DFT results

amorphous In-Ga-O with In:Ga = 1:5, O atom (bonded to 3 Ga; 2.92 Å from the defect) at an O vacancy (charge 0; the missing O was bonded to 1 In and 2 Ga; nearest metals Ga at 1.3 Å, Ga at 1.8 Å, In at 2.4 Å, Ga at 3.3 Å and Ga at 3.6 Å) by HSE06 on r²SCAN geometries (remark: such values missed their lab check; a learned potential made the glass) -> ¹⁷O quadrupole coupling C_Q (eQV_zz/h) 5.86 MHz
amorphous In-Zn oxide (In:Zn = 2:1), O atom (bonded to 2 In and 2 Zn at 1.98 to 2.21 Å), defect-free, quenched sample 5 by HSE06 on r²SCAN geometries (remark: such values missed their lab check; a learned potential made the glass) -> ¹⁷O quadrupole coupling C_Q (eQV_zz/h) 2.06 MHz
amorphous In-Ga oxide (In:Ga = 2:1), O atom (neighbours Ga at 1.90 Å (which has 4 O), In at 2.06 Å (4 O), In at 2.16 Å (5 O); 2.0 Å from the defect) at an O vacancy holding one H (charge -1; as H on metal; the missing O was bonded to 3 In and 1 Ga; nearest metals In at 1.9 Å, Ga at 2.1 Å, In at 2.1 Å, In at 2.6 Å and In at 3.3 Å) by HSE06 on r²SCAN geometries (remark: such values missed their lab check; a learned potential made the glass; the structure isn't a minimum in HSE06; it may ionize in a larger cell; metals trap two of the electrons, and in HSE06 such forms are almost never as stable as charge +1; the sign means little, as η is near 1) -> ¹⁷O quadrupole coupling C_Q (eQV_zz/h) -5.22 MHz, EFG asymmetry parameter η 0.96
amorphous In-Ga-O with In:Ga = 1:2, O atom (bonded to 3 Ga; 3.04 Å from the defect) at an O vacancy (charge 0; the missing O was bonded to 1 In and 2 Ga; nearest metals Ga at 1.5 Å, In at 1.9 Å, Ga at 2.4 Å, In at 3.2 Å and Ga at 3.6 Å) by HSE06 on r²SCAN geometries (remark: such values missed their lab check; a learned potential made the glass) -> ¹⁷O quadrupole coupling C_Q (eQV_zz/h) 5.66 MHz
amorphous In-Ga-Zn-O (In:Ga:Zn = 1:3:6), O atom (bonded to 1 In, 1 Ga and 1 Zn at 1.84 to 2.10 Å), quenched, defect-free, sample ID 7 by HSE06 on r²SCAN geometries (remark: such values missed their lab check; a learned potential made the glass) -> ¹⁷O quadrupole coupling C_Q (eQV_zz/h) 4.95 MHz
amorphous Ga-Zn-O with Ga:Zn = 5:1, O atom (bonded to 3 Ga and 1 Zn; to 2 Ga and 1 Zn without the defect; 3.37 Å from the defect) at interstitial H (charge +1; as a hydroxyl; nearest metals Ga at 2.3 Å, Ga at 2.8 Å, Ga at 2.9 Å, Zn at 2.9 Å and Ga at 3.1 Å) by HSE06 on r²SCAN geometries (remark: such values missed their lab check; a learned potential made the glass) -> ¹⁷O quadrupole coupling C_Q (eQV_zz/h) -3.19 MHz
amorphous In-Zn oxide (In:Zn = 1:2), O atom (bonded to 2 In and 2 Zn; 3.00 Å from the defect) at interstitial H (charge -1; as H on metal; nearest metals Zn at 1.8 Å, In at 2.0 Å, Zn at 2.8 Å, Zn at 3.0 Å and In at 3.0 Å) by HSE06 on r²SCAN geometries (remark: such values missed their lab check; a learned potential made the glass; usually not the lowest form at this charge) -> ¹⁷O quadrupole coupling C_Q (eQV_zz/h) 2.65 MHz
amorphous Ga-Zn oxide (Ga:Zn = 2:1), O atom (bonded to 3 Ga; 2.74 Å from the defect) at an O vacancy (charge +2; the missing O was bonded to 3 Ga; nearest metals Ga at 2.3 Å, Ga at 2.4 Å, Ga at 2.7 Å, Zn at 2.9 Å and Ga at 3.1 Å) by DFT-r2SCAN (remark: such values missed their lab check; a learned potential made the glass; includes a lasting rearrangement of the glass) -> ¹⁷O quadrupole coupling C_Q (eQV_zz/h) 5.70 MHz, EFG asymmetry parameter η 0.82
amorphous In-Ga-Zn-O (In:Ga:Zn = 1:4:1), O atom (bonded to 2 Ga; 2.99 Å from the defect) at an O vacancy holding one H (charge -1; as H on metal; the missing O was bonded to 2 Ga and 1 Zn; nearest metals Ga at 1.3 Å, Ga at 1.7 Å, Zn at 2.1 Å, Ga at 3.0 Å and Ga at 3.5 Å) by DFT-r2SCAN (remark: such values missed their lab check; a learned potential made the glass; metals trap two of the electrons, and in HSE06 such forms are almost never as stable as charge +1) -> ¹⁷O quadrupole coupling C_Q (eQV_zz/h) -5.02 MHz, EFG asymmetry parameter η 0.82
amorphous InGaZnO<sub>4</sub> quenched at 270 K/ps, O atom (bonded to 2 Ga and 1 Zn; 2.90 Å from the defect) at an O vacancy with one H 2.1 Å away (charge -1; as H on metal; the missing O was bonded to 1 Ga and 3 Zn; the metals nearest to the vacant site are Ga at 1.7 Å, Zn at 1.8 Å, Zn at 2.0 Å, Zn at 2.6 Å and Zn at 2.7 Å) by LAK on r²SCAN geometries (remark: such values missed their lab check; a learned potential made the glass; it may ionize in a larger cell; metals trap two of the electrons, and in HSE06 such forms are almost never as stable as charge +1; includes a lasting rearrangement of the glass) -> ¹⁷O quadrupole coupling C_Q (eQV_zz/h) 4.47 MHz
amorphous In-Ga-O with In:Ga = 3:1, O atom (bonded to 3 In and 1 Ga; 3.91 Å from the defect) at interstitial H (charge -1; as H on metal; nearest metals In at 1.7 Å, In at 2.0 Å, In at 3.0 Å, In at 3.3 Å and In at 3.4 Å) by HSE06 on r²SCAN geometries (remark: such values missed their lab check; a learned potential made the glass; usually not the lowest form at this charge) -> ¹⁷O quadrupole coupling C_Q (eQV_zz/h) -2.51 MHz
amorphous Ga-Zn oxide (Ga:Zn = 1:1), O atom (bonded to 2 Ga and 2 Zn; 3.89 Å from the defect) at interstitial H (charge -1; as a hydroxyl; nearest metals Zn at 2.4 Å, Zn at 2.5 Å, Ga at 2.6 Å, Ga at 2.7 Å and Zn at 2.7 Å) by LAK on r²SCAN geometries (remark: such values missed their lab check; a learned potential made the glass; metals trap two of the electrons; includes a lasting rearrangement of the glass) -> ¹⁷O quadrupole coupling C_Q (eQV_zz/h) 2.31 MHz